First-principles data

trigonal Hf2S2Se4Sn in P3m1, P replacing Se (P_Se) (site 2 of 4), 1 out of 16
functional: r²SCAN+D3(BJ)
unit cell dimension a: 3.726 Å
c-axis lattice parameter: 18.18 Å
average distance from the dopant site to its 3 nearest neighbors: 2.539 Å
relative change in volume per atom: -1.143 %

HfMo3Se2Te6 in P3m1, As substituting for Te (site 5 of 6), 1 in 24
functional: r²SCAN+rVV10
unit cell dimension a: 3.566 Å
c-axis lattice parameter: 27.52 Å
average distance from the dopant site to its 3 nearest neighbors: 2.509 Å
relative change in volume per atom: -0.826 %

stannite-type CdCu2SnTe4, P replacing Cu (P_Cu), 1 out of 8
functional: GGA-PBEsol
unit cell dimension a: 6.167 Å
c-axis lattice parameter: 12.42 Å
average distance from the dopant site to its 4 nearest neighbors: 2.741 Å
relative change in volume per atom: 0.232 %

Sn3O4 in P21/c, Co substituting for Sn (6-fold site), 1 in 12
functional: r²SCAN+rVV10
unit cell dimension a: 7.889 Å
length of lattice vector b: 4.733 Å
c-axis lattice parameter: 5.770 Å
average distance from the dopant site to its 6 nearest neighbors: 2.013 Å
relative change in volume per atom: -4.950 %

B3 BeSe, Cr replacing Be (Cr_Be), 1 out of 27
functional: r²SCAN
unit cell dimension a: 5.194 Å
average distance from the dopant site to its 4 nearest neighbors: 2.440 Å
relative change in volume per atom: 1.513 %

tetragonal B2GaMg2Rh5 in P4/mbm, Zn replacing Ga (Zn_Ga), 1 out of 4
functional: r²SCAN
unit cell dimension a: 9.335 Å
c-axis lattice parameter: 2.909 Å
average distance from the dopant site to its 8 nearest neighbors: 2.578 Å
relative change in volume per atom: -0.025 %

cubic IrPtSi in F-43m, Ge replacing Si (Ge_Si), 1 out of 8
functional: r²SCAN
unit cell dimension a: 5.654 Å
average distance from the dopant site to its 8 nearest neighbors: 2.483 Å
relative change in volume per atom: 0.896 %

trigonal NiSiV in P3m1, Ga replacing Si (Ga_Si) (next to 4 Ni and 6 V), 1 out of 12
functional: GGA-PBEsol
unit cell dimension a: 3.793 Å
c-axis lattice parameter: 9.672 Å
average distance from the dopant site to its 10 nearest neighbors: 2.581 Å
relative change in volume per atom: 0.412 %

cubic NpTe in Fm-3m, Ta replacing Np (Ta_Np), 1 out of 16
functional: GGA-PBEsol
unit cell dimension a: 6.060 Å
average distance from the dopant site to its 6 nearest neighbors: 2.960 Å
relative change in volume per atom: -1.927 %

La2Cu2O5 in Pbam, In substituting for Cu, 1 in 8
functional: r²SCAN
unit cell dimension a: 5.561 Å
length of lattice vector b: 10.47 Å
c-axis lattice parameter: 3.923 Å
average distance from the dopant site to its 4 nearest neighbors: 2.075 Å
relative change in volume per atom: 2.644 %

Li6Nb2O7 in P-1, P substituting for O (site 3 of 4), 14.3% P
functional: r²SCAN
unit cell dimension a: 5.489 Å
length of lattice vector b: 5.390 Å
c-axis lattice parameter: 6.306 Å
average distance from the dopant site to its 6 nearest neighbors: 2.454 Å
relative change in volume per atom: 10.22 %

orthorhombic Ba2In2O5, Tl replacing In (Tl_In) (4-fold site), 12.5% Tl doping
functional: HSE
unit cell dimension a: 16.73 Å
length of lattice vector b: 6.135 Å
c-axis lattice parameter: 5.983 Å
average distance from the dopant site to its 4 nearest neighbors: 2.144 Å
relative change in volume per atom: 0.427 %

orthorhombic Cu2MgS4Si in Pmn21, B replacing Si (B_Si), 1 out of 4
functional: r²SCAN
unit cell dimension a: 7.446 Å
length of lattice vector b: 6.377 Å
c-axis lattice parameter: 6.136 Å
average distance from the dopant site to its 4 nearest neighbors: 1.951 Å
relative change in volume per atom: -2.277 %

monteponite (CdO), C replacing O (C_O), 1 out of 16
functional: r²SCAN
unit cell dimension a: 4.733 Å
average distance from the dopant site to its 6 nearest neighbors: 2.369 Å
relative change in volume per atom: 0.577 %

La2BiO2 in I4/mmm, C substituting for O, 1 in 10
functional: r²SCAN
unit cell dimension a: 4.101 Å
c-axis lattice parameter: 14.76 Å
average distance from the dopant site to its 4 nearest neighbors: 2.345 Å
relative change in volume per atom: 4.936 %

monoclinic S2Se6TaW3 in Pm
functional: r²SCAN+D3(BJ)
unit cell dimension a: 5.721 Å
length of lattice vector b: 3.303 Å
c-axis lattice parameter: 12.80 Å

CdI2, ultrathin sheet
functional: r²SCAN
unit cell dimension a: 4.288 Å
thickness excluding van der Waals radii: 3.428 Å

cubic double perovskite AlO6Sr2Ta, vanadium replacing Al, 1 out of 4
functional: r²SCAN
unit cell dimension a: 7.822 Å
average distance from the dopant site to its 6 nearest neighbors: 1.956 Å
relative change in volume per atom: 1.357 %

Ba3Cu2Fe2O5Se2 in Fmmm, Mg substituting for Cu, 1 in 4
functional: r²SCAN
remark: not the ground state
unit cell dimension a: 5.756 Å
length of lattice vector b: 5.729 Å
c-axis lattice parameter: 29.22 Å
average distance from the dopant site to its 4 nearest neighbors: 2.544 Å
relative change in volume per atom: 3.231 %

S2Se4Sn2Zr, P replacing Se (P_Se) (site 4 of 4) in a sheet, 1 out of 12
functional: r²SCAN
unit cell dimension a: 3.707 Å
length of lattice vector b: 20.04 Å
thickness excluding van der Waals radii: 3.404 Å
average distance from the dopant site to its 3 nearest neighbors: 2.557 Å
change in the in-plane area per atom: -0.457 %

AsSnTe3, P replacing As (P_As) in a sheet, 1 out of 7
functional: r²SCAN
remark: doubtful: the cells may differ in a second way, such as a distortion that only some of them made, so their differences needn't come from the stated change
unit cell dimension a: 4.168 Å
thickness excluding van der Waals radii: 7.350 Å
average distance from the dopant site to its 6 nearest neighbors: 2.935 Å
change in the in-plane area per atom: 1.752 %

NbWSi2C4 in P3m1
functional: r²SCAN
unit cell dimension a: 3.146 Å
c-axis lattice parameter: 11.06 Å

tetragonal CaGaPt2Sn in P4/nmm
functional: r²SCAN
unit cell dimension a: 4.297 Å
c-axis lattice parameter: 11.07 Å
ρ_calc: 10.05 g/cm^3
mean nearest-neighbour (NN) spacing: 2.725 Å
minimum atomic pair distance r_min: 2.539 Å

PdAu4Sn in P-1
functional: r²SCAN
unit cell dimension a: 4.185 Å
length of lattice vector b: 5.239 Å
c-axis lattice parameter: 5.688 Å
ρ_calc: 15.68 g/cm^3
mean nearest-neighbour (NN) spacing: 2.812 Å
average distance d_avg from Sn to the 12 nearest atoms: 2.945 Å